MgLu2TiO6 (space group P21/c, no. 14), Bi_Ti, 1/4 substitution
functional: r2SCAN
substitutional energy: 8.94 eV

Cr3Si-type Nb3Rh, W_Nb, 1/24 substitution
functional: MACE-MPA-0 (machine-learned potential)
substitutional energy: 0.49 eV

zinc-blende SiGe (space group F-43m), Ru substituting for Si, 1 in 16
functional: PBEsol
substitutional energy: 1.49 eV

C15 TiCo2, Mg_Co, 1/16 substitution
functional: HSE06
substitutional energy: 0.74 eV

ordered Sn0.125Ge0.5625Si0.3125 (space group Cm, no. 8), Ga_Ge (site 2 of 9), 1/27 substitution
functional: HSE06
substitutional energy: 0.18 eV

Fe2TlSnO6 (space group R3), Ru substituting for Fe (site 2 of 2), 1 in 8
functional: PBEsol
substitutional energy: 1.46 eV

FeCo3Si4 (space group R3, no. 146), Ga_Si (next to 6 Co, 1 Fe and 6 Si), 1/16 substitution
functional: HSE06
substitutional energy: 0.64 eV

TiAu2 (space group I4/mmm, no. 139), Rh_Au, 1/18 substitution
functional: PET-OMat-S (machine-learned potential)
substitutional energy: -0.59 eV

ordered Cd0.6Hg0.4Te (space group Cm, no. 8), As_Te (next to 4 Cd), 1/15 substitution
functional: r²SCAN+D4+SOC
remark: doubtful: it includes the strain energy of another functional's geometry
substitutional energy: 1.28 eV

Ba4Al5 (space group P63/mmc), Cs substituting for Ba (10-fold site), 1 in 16
functional: PBEsol
remark: doubtful
substitutional energy: 0.84 eV

OsOCl2 (space group Immm), F substituting for O, 1 in 9
functional: rVV10
remark: doubtful
substitutional energy: 0.13 eV

fluorite-type PtSn2 (space group Fm-3m), Cd substituting for Pt, 1 in 8
functional: PBEsol
remark: doubtful
substitutional energy: 2.17 eV

Sc2C (space group P-3m1, no. 164), Co_Sc, 1/18 substitution
functional: HSE06
substitutional energy: 2.30 eV

lautite (CuAsS) (space group Pnma), Br substituting for S, 1 in 8
functional: r²SCAN+D3(BJ)-ATM
substitutional energy: 0.85 eV

Hf2N2O (space group P21/m, no. 11), Se_N (4-fold site), 1/16 substitution
functional: r2SCAN
remark: doubtful: two programs disagree under PBEsol
substitutional energy: 2.41 eV

La2BiS (space group R-3m, no. 166), Ba_La, 1/14 substitution
functional: BLYP
remark: doubtful: it includes the strain energy of another functional's geometry
substitutional energy: -0.02 eV

alpha-NiMoO4 (space group C2/m, no. 12), Pd_Ni (site 2 of 2), 1/4 substitution
functional: r²SCAN+rVV10
substitutional energy: 2.69 eV

rock-salt SnTe (space group Fm-3m, no. 225), Ti_Sn, 1/16 substitution
functional: SevenNet-l3i5 (machine-learned potential)
substitutional energy: -0.17 eV

InGa5As4Sb2 (space group Pmm2), Zn substituting for Ga (site 3 of 5), 1 in 10
functional: PBEsol
substitutional energy: 0.37 eV

Ba3Mg2Zn (space group P4/mmm, no. 123), Cd_Zn, 1/4 substitution
functional: rev-vdW-DF2
remark: doubtful: it includes the strain energy of another functional's geometry
substitutional energy: -0.27 eV

Mg2SiO4 (space group P-3m1, no. 164), Br_O (site 1 of 2), 1/24 substitution
functional: r2SCAN
substitutional energy: 10.38 eV

WSTe, In_W (6-fold site) in a sheet, 1/12 substitution
functional: PBEsol
substitutional energy: 3.42 eV

Cs2LiAlCl6 (space group Fm-3m, no. 225), Pb_Al, 1/4 substitution
functional: LDA
remark: doubtful: it includes the strain energy of another functional's geometry
substitutional energy: 3.42 eV

Zn4S2SeTe (space group I-4), Sb substituting for Se, 1 in 5
functional: r2SCAN
substitutional energy: 2.56 eV